First-principles data

TaPt2 (I4/mmm, #139)
functional: MACE-MPA-0 (machine-learned potential)
formation energy from the elements: -0.76 eV per atom

Al2AsSb (P-4m2)
functional: rSCAN
formation energy from the elements: -0.42 eV per atom

YTiRuAg (P4mm, #99)
functional: HSE06 hybrid DFT
formation energy from the elements: -0.40 eV per atom

CsInCdBr6 (P312, #149)
functional: mBEEF
formation energy from the elements: -1.31 eV per atom